Simulation summary

Compound & Symmetry & Case & Theory & Remark & Result \\
\hline
VGeSi & F222 & (110) surface, 8.2 Å film & PBEsol & - & D(E) averaged from about 0.2 eV below to about 0.2 eV above E$_F$ 0.829 states/eV per atom \\
BaHg(110) & Pm-3m & d$_{slab}$ = 11.6 Å & PBE & - & D(E) averaged from about 0.2 eV below to about 0.2 eV above E$_F$ 0.841 states/eV per atom \\
L12 PdNi3 & Pm-3m & (111) surface, 4.2 Å film & PBE & - & D(E) averaged from about 0.2 eV below to about 0.2 eV above E$_F$ 1.834 states/eV per atom; near-E$_F$ spin polarization -81.01 %; maximum local spin moment 0.764 μ_B \\
TaMoN$_2$ & - & (10-10)-oriented film, approximately 8 Å thick, with P on the outermost N sites & PBEsol & - & D(E) averaged from about 0.2 eV below to about 0.2 eV above E$_F$ 0.592 states/eV per atom \\
BaN2 & C2/c & (010) surface, 8.7 Å film & r2SCAN & - & D(E) averaged from about 0.2 eV below to about 0.2 eV above E$_F$ 0.546 states/eV per atom \\
YCo$_2$B$_2$(101) & I4/mmm & d$_{slab}$ = 6.6 Å & PBE & - & D(E) averaged from about 0.2 eV below to about 0.2 eV above E$_F$ 0.485 states/eV per atom \\
ZrGeSi(010) & Fdd2 & d$_{slab}$ = 11.4 Å & PBEsol & - & D(E) averaged from about 0.2 eV below to about 0.2 eV above E$_F$ 0.527 states/eV per atom \\
L12 MnNi$_3$(111) & - & d$_{slab}$ = 8.2 Å & RPBE & - & D(E) averaged from about 0.2 eV below to about 0.2 eV above E$_F$ 1.009 states/eV per atom; near-E$_F$ spin polarization -36.99 %; maximum local spin moment 3.572 μ_B \\
rutile vanadium dioxide(001) & P4$_2$/mnm & d$_{slab}$ = 4.3 Å & PBE & - & D(E) averaged from about 0.2 eV below to about 0.2 eV above E$_F$ 0.353 states/eV per atom; near-E$_F$ spin polarization 98.70 %; maximum local spin moment 0.824 μ_B \\
NiSi$_2$ (nickel disilicide) & Fm-3m & (111)-oriented surface, d$_{slab}$ = 12.4 Å & PBE & - & D(E) averaged from about 0.2 eV below to about 0.2 eV above E$_F$ 0.302 states/eV per atom \\
ScTaRu$_2$Si$_2$(100) & Pmn2$_1$ & d$_{slab}$ = 6.0 Å & PBE & - & D(E) averaged from about 0.2 eV below to about 0.2 eV above E$_F$ 0.698 states/eV per atom \\
Mo2As2O & R-3m & (0001) surface, 18.9 Å film & r2SCAN & - & D(E) averaged from about 0.2 eV below to about 0.2 eV above E$_F$ 0.801 states/eV per atom \\
Ga & Cmce & (010) surface, 7.7 Å film & PBE+rVV10L & doubtful & D(E) averaged from about 0.2 eV below to about 0.2 eV above E$_F$ 0.441 states/eV per atom \\
CoPtGeSi & P2$_1$ & - & LDA & - & D(E) averaged from about 0.2 eV below to about 0.2 eV above E$_F$ 0.504 states/eV per atom \\
HfZrN$_2$(10-10) & R-3m & d$_{slab}$ = 4.6 Å & r2SCAN & - & D(E) averaged from about 0.2 eV below to about 0.2 eV above E$_F$ 0.291 states/eV per atom \\
CoMoGe2 & P21 & (100) surface, 4.8 Å film & PBE & - & D(E) averaged from about 0.2 eV below to about 0.2 eV above E$_F$ 1.029 states/eV per atom \\
CeNi2As2 & I4/mmm & (100) surface, 8.0 Å film & PBEsol & doubtful & D(E) averaged from about 0.2 eV below to about 0.2 eV above E$_F$ 1.914 states/eV per atom \\
Co (cobalt) & Fm-3m & (111)-oriented surface, d$_{slab}$ = 4.0 Å & LDA (VWN) & - & D(E) averaged from about 0.2 eV below to about 0.2 eV above E$_F$ 0.797 states/eV per atom; near-E$_F$ spin polarization -54.40 %; maximum local spin moment 1.683 μ_B \\
SrAl4 & - & (100) film, about 9 Å thick & PBE+D4 & doubtful & D(E) averaged from about 0.2 eV below to about 0.2 eV above E$_F$ 0.406 states/eV per atom \\
WReSe$_4$ & Cm & 2D form, 2 monolayers & optB88-vdW & - & D(E) averaged from about 0.2 eV below to about 0.2 eV above E$_F$ 0.450 states/eV per atom \\
InTe (indium monotelluride) & Fm-3m & (001)-oriented surface, d$_{slab}$ = 18.5 Å & PBEsol & - & D(E) averaged from about 0.2 eV below to about 0.2 eV above E$_F$ 0.451 states/eV per atom \\
InSb (indium(III) antimonide) & - & (100)-oriented film, ca. 12 Å thick & PBEsol & - & D(E) averaged from about 0.2 eV below to about 0.2 eV above E$_F$ 0.403 states/eV per atom \\
VFeBr$_6$ & R3 & 2D form, 2 monolayers & LDA & not the ground state & D(E) averaged from about 0.2 eV below to about 0.2 eV above E$_F$ 1.492 states/eV per atom; near-E$_F$ spin polarization 5.97 %; maximum local spin moment 3.438 μ_B \\
delta′-dititanium nitride(110) & - & d$_{slab}$ = 7.3 Å & LDA & - & D(E) averaged from about 0.2 eV below to about 0.2 eV above E$_F$ 0.905 states/eV per atom \\
Ge$_2$Si$_3$C$_3$Sn$_2$(11-20) & R3m & d$_{slab}$ = 5.4 Å & PBE & - & D(E) averaged from about 0.2 eV below to about 0.2 eV above E$_F$ 0.471 states/eV per atom \\
Fe$_2$B (diiron boride) & I4/mcm & (101)-oriented surface, d$_{slab}$ = 4.8 Å & LDA & - & D(E) averaged from about 0.2 eV below to about 0.2 eV above E$_F$ 0.834 states/eV per atom; near-E$_F$ spin polarization -40.85 %; maximum local spin moment 2.598 μ_B \\
InCu$_3$O$_2$(0001) & R-3m & d$_{slab}$ = 9.7 Å & PBE+D3 & - & D(E) averaged from about 0.2 eV below to about 0.2 eV above E$_F$ 0.060 states/eV per atom \\
PdNiGeSi & P21/m & - & r2SCAN+rVV10 & - & D(E) averaged from about 0.2 eV below to about 0.2 eV above E$_F$ 0.332 states/eV per atom \\
BaSi2 & P6/mmm & (11-20) surface, 16.4 Å film & PBE & doubtful & D(E) averaged from about 0.2 eV below to about 0.2 eV above E$_F$ 0.406 states/eV per atom \\
TaWN$_2$(100) & Imm2 & d$_{slab}$ = 7.3 Å & PBEsol & - & D(E) averaged from about 0.2 eV below to about 0.2 eV above E$_F$ 0.417 states/eV per atom \\
HfTiGeSi3 & C2 & (100) surface, 8.6 Å film & PBE & - & D(E) averaged from about 0.2 eV below to about 0.2 eV above E$_F$ 0.465 states/eV per atom \\
V2CSi & R-3m & (11-20) surface, 8.6 Å film & PBEsol & - & D(E) averaged from about 0.2 eV below to about 0.2 eV above E$_F$ 0.774 states/eV per atom \\